DFT results

Within HSE, BAl4Sb5 in Cm is found to have an electron band mass of 0.28 m0.
Within GGA-PBEsol, Ga<sub>3</sub>AlNP<sub>3</sub> in Pmm2 is found to have an electron band mass of 0.15 m0.
CaPdF<sub>6</sub> in Fm-3m was studied in GLLB-SC (remark: doubtful), where its electron band mass equals 1.33 m0.
Within rVV10, Sb<sub>2</sub>S<sub>2</sub>Se in R-3m (remark: doubtful: the gap is so narrow that the bands may be inverted) is found to have an electron band mass of 0.16 m0.
Within r2SCAN+D3(BJ)+SOC, HgBe<sub>2</sub>SSe<sub>2</sub> in P3m1 is found to have an electron band mass of 0.18 m0.
Within HSE06+D3(BJ), Hf<sub>2</sub>PtS<sub>4</sub>Se<sub>2</sub> in C2/m (remark: doubtful) is found to have an electron band mass of 0.40 m0.
Sn<sub>2</sub>GeSe<sub>6</sub> in R-3 was studied in DFT-LDA (remark: doubtful: the gap is so narrow that the bands may be inverted), where its electron band mass equals 0.30 m0.
Within r2SCAN+SOC, Y<sub>2</sub>Se<sub>3</sub> in R-3c is found to have an electron band mass of 0.88 m0.